{"formula": "V_O + NH complex near the a-La₂O₃/a-SiO₂ interface", "case": "in the amorphous La₂O₃, 1.8 Å away from interface 1", "xc": "TASK", "remark": "one site in one model; a metastable level in HSE06; the passivant doesn't stay bonded at the defect; its depth differs with its charge; the same calculation in HSE06 missed its lab check", "transition level above valence band of amorphous La2O3 (-1/-2) [eV]": 2.95}